Task: estimate the ωB97X-D3(BJ) result for gaseous WFCl5⁻ (doublet, anion of: pentachlorofluorotungsten).
Answer: θ_max(Cl–W–F) 180 degrees